Simulation summary

monoclinic ZrO2 in P21/c, C on O's site next to Hf on Zr's site, charge +1, spin 1/2, on the O site with 3 Zr at a mean 2.09 Å, about C1 symmetry, nucleus: Zr with 7 O at 2.07 to 2.25 Å, 3.06 Å from the atom with the most spin | HSE06 (remark: the isotropic part is numerically unsure by about 3 MHz; the isotropic part lacks core polarization) | ⁹¹Zr principal hyperfine coupling constant of smallest magnitude: -3.82 MHz | zirconium-91 principal hyperfine coupling (intermediate in magnitude): -4.55 MHz | largest-magnitude principal value of the ⁹¹Zr hyperfine tensor: -7.38 MHz
HZO (HfZrO4) in Pc, F(O)-Al(Hf), polar orthorhombic phase, Hf and Zr in alternate (001) planes, charge -1, spin 1/2, on the O site with 2 Hf and 1 Zr at a mean 2.11 Å, about C1 symmetry, nucleus: Zr with 7 O at 2.04 to 2.30 Å, 3.55 Å from the atom with the most spin | HSE06 (remark: hardly checked against measurements for such a metal; much of the isotropic part may be the PAW potential's error; the isotropic part is numerically unsure by about 3 MHz; the orbital term is left out, and may be large; the isotropic part lacks core polarization) | ⁹¹Zr principal hyperfine coupling constant of smallest magnitude: -8.29 MHz | zirconium-91 principal hyperfine coupling (intermediate in magnitude): -9.49 MHz | largest-magnitude principal value of the ⁹¹Zr hyperfine tensor: -10.6 MHz